First-principles data

NbGe₂/Si (100); r2SCAN; interface energy per unit area 1.09 J m⁻²
NiGe on Si(111); r2SCAN; interface energy per unit area 0.428 J m⁻²
Y3Si5 on Si(001), with segregated Hf; r2SCAN; interface energy per unit area 0.715 J m⁻²
PtSi/Si (111); r2SCAN; interface energy per unit area 0.818 J m⁻²